HSE06 on r2SCAN+rVV10 geometries gives an unsupported 6-cation-layer (001) slab cleaved from ferroelectric o-HfO₂ (Pca21) (polar axis ∥ c, 2 (O → NH)/26 Å² on each face, +/− faces defined by as-cut P) (remark: not checked against measurements; the film left that phase as it relaxed, and what it became depends on the search; sensitive to the arrangement of H; the k-mesh can miss a band edge) an ionisation energy (polarization's positive face) of 5.44 eV, an ionisation energy (polarization's negative face) of 5.44 eV, an electron affinity (polarization's positive face) of 1.13 eV, an electron affinity (polarization's negative face) of 1.13 eV and a theoretical band gap (counting any surface states) of 4.31 eV.